Q: What does r2SCAN give for the La-Ir-Ga-Sn compound La2Ir4Ga3Sn (P-4m2, no. 115)?
A: The Ga 4s orbital occupancy per atom is 1.2, the centre of gravity of the occupied Ga 4s states with respect to the Fermi energy is -7.04 eV, the Ga 4p orbital occupancy per atom is 2.1, the centre of gravity of the occupied Ga 4p states with respect to the Fermi energy is -3.33 eV, the Sn 5s orbital occupancy per atom is 1.3 and the centre of gravity of the occupied Sn 5s states with respect to the Fermi energy is -8.16 eV.

Q: What does r2SCAN give for Ag1 F6 Ge1 Rb1 (P312, no. 149)?
A: The Rb 4p orbital occupancy per atom is 6.0, the barycentre of the filled part of the Rb 4p band referenced to the valence band edge Ev is -8.64 eV, the Ag 4d orbital occupancy per atom is 10, the barycentre of the filled part of the Ag 4d band referenced to the valence band edge Ev is -0.51 eV, the Ge 4s orbital occupancy per atom is 0.5 and the barycentre of the filled part of the Ge 4s band referenced to the valence band edge Ev is -8.53 eV.